Calculated properties

When Sc6Ru8Ir8Si7 in Fm-3m is calculated with r²SCAN, the theoretical density is 10.72 g/cm3, the energy above the convex hull of competing phases is 104 meV atom⁻¹, the E_coh per atom is 6.41 eV atom⁻¹ and the electronic density of states at the Fermi level N(EF) is 0.59 per eV per atom.
When Y3Zr4Rh6B8 in P6/mmm is calculated with r²SCAN, the cell volume per atom is 13.8 Å3/atom.
We ran HSE on Au1 Rh1 S2 in R-3m, rhombohedral and found that its calculated min. direct gap is 2.34 eV.
When C1 Cu1 Nb1 O5 in Pbca, orthorhombic is calculated with r2SCAN+rVV10, the magnetization M is 0.00 μB/atom.
We ran r²SCAN on O12 Sc6 Tc1 in R-3, rhombohedral and found that its cell volume per atom is 11.3 Å3/atom.
When F1 Mo1 O5 V1 in Pm, monoclinic is calculated with r2SCAN+rVV10, the cell volume per atom is 12.0 Å3/atom.
When N1 O3 P2 Sc1 Th3 in Imm2, orthorhombic is calculated with HSE, the calculated VBM–CBM gap is 1.12 eV.
We ran r2SCAN+rVV10 on MgSn5N4 in P3m1 and found that its magnetization M is 0.00 μB/atom.
We ran r²SCAN on Nb2 Si1 Sn2 Zr3 in Fmm2, orthorhombic and found that its cell volume per atom is 19.9 Å3/atom.
When Fe1 Th1 in P2_1/m, monoclinic is calculated with GGA-PBEsol, the rigidity modulus is 21 GPa and the Young's modulus is 59 GPa.
When half-Heusler MgCuSb in F-43m, cubic is calculated with GGA-PBEsol, the theoretical density is 5.95 g/cm3, the energy above the convex hull of competing phases is -75 meV atom⁻¹ and the electronic density of states at the Fermi level N(EF) is 0.14 per eV per atom.
We ran r2SCAN+U on Co1 Li1 Mn2 O8 Zn2 in C222_1, orthorhombic and found that its B0 is 173 GPa.
When Cu1 O1 Se1 Y1 in P4/nmm, tetragonal is calculated with r²SCAN, the cell volume per atom is 16.4 Å3/atom.
We ran r²SCAN on the (001) surface of KMn4As3 in P4/mmm and found that its surface energy is 0.29 J m⁻².
When Ag1 Bi1 Cd1 Sn1 Sr2 in P3m1, trigonal is calculated with G₀W₀@HSE06 with spin-orbit coupling, the E_inv (G0W0, negative for inverted bands) is -0.06 eV, the classification margin from one-shot GW is 0.06 eV and the lasting inversion energy E_inv at the G_0W_0 level is -0.06 eV.
We ran r²SCAN on N5 W3 in C2, monoclinic and found that its magnetization M is 0.00 μB/atom.
We ran r²SCAN on Ag4 Ca1 Mg1 O4 in P-1, triclinic (remark: the magnetic order is undecided) and found that its magnetization M is 0.00 μB/atom.
We ran r2SCAN+U on Fe3V2O8 in Cmce and found that its theoretical density is 4.45 g/cm3 and its energy above the convex hull of competing phases is 17 meV atom⁻¹.
When B1 F3 O4 Te2 in Pc, monoclinic is calculated with HSE06+D3, the calculated VBM–CBM gap is 5.00 eV.
We ran spin-polarised G₀W₀@HSE06 on Cu3 Mn2 O6 Sb1 in C2/m, monoclinic (start: HSE06) and found that its onset of empty d states above EC in HSE06-based G0W0 is 2.87 eV.
We ran r2SCAN+U on Cu4 Fe1 O6 Ti1 in Cm, monoclinic and found that its calculated VBM–CBM gap is 1.27 eV.
We ran r2SCAN+rVV10 on Ag5 Bi1 S3 Se1 in P2_1, monoclinic and found that its magnetization M is 0.00 μB/atom.
When Rh2 S5 Zr1 in C2/m, monoclinic is calculated with r2SCAN+rVV10, the formation enthalpy is -0.99 eV atom⁻¹.
When As1 Cu2 F1 in P6_3/mmc, hexagonal is calculated with r2SCAN+rVV10, the cell volume per atom is 13.3 Å3/atom.
We ran r2SCAN+rVV10 on Co2B2O3Se3 in P-1 and found that its cell volume per atom is 14.7 Å3/atom.
We ran r²SCAN on Ga4O3 in C2/m and found that its magnetization M is 0.00 μB/atom.
We ran r²SCAN on LiNiGa2 in Fm-3m and found that its formation enthalpy is -0.38 eV atom⁻¹.
When TaGaC in P3m1 is calculated with r²SCAN, the formation enthalpy is -0.40 eV atom⁻¹.
We ran r²SCAN on La1 Mo1 Sr1 in Pbcm, orthorhombic and found that its maximum local magnetic moment is 0.21 Bohr magnetons, its μ0M is 0.03 T and its absolute spin polarisation at the Fermi level is 1 %.
We ran r²SCAN on the (110) Zn2SiO4-II surface and found that its surface energy is 1.11 J m⁻².
We ran r²SCAN on K2NiP in P-6m2 and found that its magnetization M is 0.00 μB/atom.
We ran r²SCAN on Al2 Mn1 Rh1 in I4/mmm, tetragonal and found that its maximum local magnetic moment is 3.37 Bohr magnetons, its μ0M is 0.00 T, its absolute spin polarisation at the Fermi level is 0.00 % and its energy gain of the FM state over the most stable alternative spin configuration is -121 meV per magnetic atom.